With r2SCAN+rVV10 with HSE06 band edges, we obtain for antisite magnesium on the zinc sublattice in ZnMgSe2 (I-42d, tetragonal) (at the defect's most favorable μ limit) a formation energy with Fermi level in mid gap of 0.02 eV.
With r2SCAN+rVV10 with HSE06 band edges, we obtain for niobium incorporated on the tin sublattice in chalcopyrite SnMgSb2 (at the defect's most favorable μ limit) a formation energy with Fermi level in mid gap of 2.41 eV.